Computed values

HSE06 gives tetragonal HfVAl₆ in No. 123 an electronic DOS in a window of about ±0.2 eV centered on the Fermi energy of 0.214 states/eV per atom, a Voigt–Reuss–Hill shear modulus of 103.1 GPa, a modulus of elasticity (Hill average) of 240.8 GPa, an elastic stiffness coefficient c11 of 227.7 GPa, an elastic stiffness coefficient c12 of 92.31 GPa and an elastic stiffness coefficient c13 of 48.12 GPa. LDA predicts that tetragonal LiBaInBi₂ in No. 119 has an electronic DOS in a window of about ±0.2 eV centered on the Fermi energy of 0.080 states/eV per atom. r²SCAN gives tetragonal Nb₅VSn₂ in No. 115 an electronic DOS in a window of about ±0.2 eV centered on the Fermi energy of 1.409 states/eV per atom. SG4 gives tetragonal ordered Hf₀.₂₅Zr₀.₇₅C in No. 139 an electronic DOS in a window of about ±0.2 eV centered on the Fermi energy of 0.144 states/eV per atom. HSE06 gives orthorhombic Ba₂Zn₄Bi₃P in No. 21 (+3% biaxial strain parallel to (001)) (remark: doubtful) an electronic DOS in a window of about ±0.2 eV centered on the Fermi energy of 0.212 states/eV per atom and an energy difference ΔE with respect to the unstrained lattice of 11.97 meV atom⁻¹. GGA-PBEsol gives orthorhombic MnCoNi₄ in No. 25 (under an applied pressure of 20 GPa) an electronic DOS in a window of about ±0.2 eV centered on the Fermi energy of 1.355 states/eV per atom, a spin polarization near the Fermi level of -4.04 % and a largest single-site spin moment (m_max) of 1.480 Bohr magnetons. HSE06 predicts that cubic Sc₆In₂O in No. 225 has an electronic DOS in a window of about ±0.2 eV centered on the Fermi energy of 0.794 states/eV per atom. GGA-PBEsol gives CoAuNi in I4mm an electronic DOS in a window of about ±0.2 eV centered on the Fermi energy of 1.038 states/eV per atom, an average electron speed at the Fermi level of 2.719 10⁵ m/s, a spin polarization near the Fermi level of -68.73 %, a Voigt–Reuss–Hill shear modulus of 74.61 GPa, a modulus of elasticity (Hill average) of 199.2 GPa and an elastic stiffness coefficient c11 of 327.4 GPa. LDA gives 4H-Ag in P63/mmc (+2.4% uniaxial strain along [11-20], other dimensions held) an electronic DOS in a window of about ±0.2 eV centered on the Fermi energy of 0.270 states/eV per atom, an average electron speed at the Fermi level of 13.55 10⁵ m/s, an energy difference ΔE with respect to the unstrained lattice of 5.059 meV atom⁻¹ and a σ (uniaxial, tension positive) of 4.148 GPa. LDA predicts that tetragonal Sc₂RhAu in No. 123 has an electronic DOS in a window of about ±0.2 eV centered on the Fermi energy of 0.738 states/eV per atom and an average electron speed at the Fermi level of 4.534 10⁵ m/s. rSCAN gives cubic V₆RhSi in No. 200 an electronic DOS in a window of about ±0.2 eV centered on the Fermi energy of 1.128 states/eV per atom. WC gives trigonal platinum ditelluride (PtTe₂) in No. 164 ([11̄00]–[112̄0] shear strain: +2.25%) an electronic DOS in a window of about ±0.2 eV centered on the Fermi energy of 0.421 states/eV per atom and an average electron speed at the Fermi level of 5.150 10⁵ m/s. HSE06 predicts that orthorhombic Ti₂NbIr in No. 40 has an electronic DOS in a window of about ±0.2 eV centered on the Fermi energy of 0.641 states/eV per atom. rVV10 predicts that rhombohedral HfW₂C₂ in No. 166 has an electronic DOS in a window of about ±0.2 eV centered on the Fermi energy of 0.438 states/eV per atom. GGA-PBEsol predicts that trigonal cerium oxytelluride (Ce₂O₂Te) in No. 164 has an electronic DOS in a window of about ±0.2 eV centered on the Fermi energy of 2.320 states/eV per atom, a spin polarization near the Fermi level of 91.87 % and a largest single-site spin moment (m_max) of 0.763 Bohr magnetons. rev-vdW-DF2 predicts that hexagonal SrPdSb in No. 187 (under uniaxial strain of +2% in the [11̄00] direction) has an electronic DOS in a window of about ±0.2 eV centered on the Fermi energy of 0.528 states/eV per atom, an average electron speed at the Fermi level of 5.608 10⁵ m/s, an energy difference ΔE with respect to the unstrained lattice of 2.633 meV atom⁻¹ and a σ (uniaxial, tension positive) of 1.501 GPa. SCAN gives tetragonal TaPd in No. 129 an electronic DOS in a window of about ±0.2 eV centered on the Fermi energy of 0.502 states/eV per atom and an average electron speed at the Fermi level of 4.865 10⁵ m/s. r²SCAN predicts that trigonal Fe₂Co in No. 164 ((0001) biaxial strain, ε∥ = +3%, ε⊥ = 0) has an electronic DOS in a window of about ±0.2 eV centered on the Fermi energy of 0.382 states/eV per atom, a spin polarization near the Fermi level of -32.46 %, a largest single-site spin moment (m_max) of 3.007 Bohr magnetons, an energy difference ΔE with respect to the unstrained lattice of 28.27 meV atom⁻¹ and a mean in-plane stress σ∥ (positive = tensile) of 12.43 GPa. r2SCAN+SOC predicts that In3SbSe2 in Immm (at 0.5 GPa) has an electronic DOS in a window of about ±0.2 eV centered on the Fermi energy of 0.273 states/eV per atom. r²SCAN predicts that tetragonal ordered In₀.₇₅Ga₀.₂₅Bi in No. 121 has an electronic DOS in a window of about ±0.2 eV centered on the Fermi energy of 0.053 states/eV per atom. r2SCAN+rVV10 gives rhombohedral HgMn₃S₂Te₂ in No. 160 (in the unit cell of HgZn₃S₂Te₂) an electronic DOS in a window of about ±0.2 eV centered on the Fermi energy of 0.234 states/eV per atom, a spin polarization near the Fermi level of -69.75 % and a largest single-site spin moment (m_max) of 4.410 Bohr magnetons. optB86b-vdW predicts that tetragonal Fe₅NiGa₂ in No. 139 (-2% biaxial strain parallel to (100)) has an electronic DOS in a window of about ±0.2 eV centered on the Fermi energy of 0.758 states/eV per atom, a spin polarization near the Fermi level of -40.43 % and a largest single-site spin moment (m_max) of 2.339 Bohr magnetons. OFR2 predicts that orthorhombic Hf₂ZrAl₃ in No. 65 has an electronic DOS in a window of about ±0.2 eV centered on the Fermi energy of 0.712 states/eV per atom. GGA-PBEsol predicts that orthorhombic Rh₂AuZn₃ in No. 65 has an electronic DOS in a window of about ±0.2 eV centered on the Fermi energy of 0.205 states/eV per atom, a Voigt–Reuss–Hill shear modulus of 71.29 GPa, a modulus of elasticity (Hill average) of 189.2 GPa, a νH of 0.327, a longitudinal sound velocity vl (polycrystalline) of 4.797 km s⁻¹ and a polycrystalline transverse sound velocity of 2.431 km s⁻¹. HISS gives hexagonal Pt₃Ag in No. 187 an electronic DOS in a window of about ±0.2 eV centered on the Fermi energy of 0.667 states/eV per atom and an average electron speed at the Fermi level of 6.828 10⁵ m/s. r²SCAN gives MAX-phase Zr₂GaC an electronic DOS in a window of about ±0.2 eV centered on the Fermi energy of 0.321 states/eV per atom. r²SCAN gives orthorhombic CGe₂Si₅ in No. 25 an electronic DOS in a window of about ±0.2 eV centered on the Fermi energy of 0.034 states/eV per atom. r²SCAN gives monoclinic dinickel boride (Ni₂B) in No. 12 an electronic DOS in a window of about ±0.2 eV centered on the Fermi energy of 0.445 states/eV per atom, an intraband plasma frequency ωp (isotropic average) of 4.674 eV and a bulk resistivity × MFP, directional mean of 9.633 10⁻¹⁶ Ω m². GGA-PBEsol predicts that orthorhombic CaCu₂C₂ in No. 70 (in the unit cell of CaRu₂C₂) has an electronic DOS in a window of about ±0.2 eV centered on the Fermi energy of 0.571 states/eV per atom. GGA-PBEsol predicts that rhombohedral TaZrCN in No. 160 has an electronic DOS in a window of about ±0.2 eV centered on the Fermi energy of 0.298 states/eV per atom, an average electron speed at the Fermi level of 7.640 10⁵ m/s, an intraband plasma frequency ωp (isotropic average) of 6.781 eV, a Drude plasma frequency for light polarized in the basal plane of 7.301 eV, a Drude ħω_p (c-axis component) of 5.598 eV and a bulk resistivity × MFP, directional mean of 9.206 10⁻¹⁶ Ω m². OFR2 predicts that orthorhombic molybdenum monophosphide (MoP) in No. 63 has an electronic DOS in a window of about ±0.2 eV centered on the Fermi energy of 0.593 states/eV per atom and an average electron speed at the Fermi level of 5.029 10⁵ m/s. AM05 gives tetragonal ordered Ta₀.₃₇₅Nb₀.₆₂₅ in No. 123 an electronic DOS in a window of about ±0.2 eV centered on the Fermi energy of 1.464 states/eV per atom.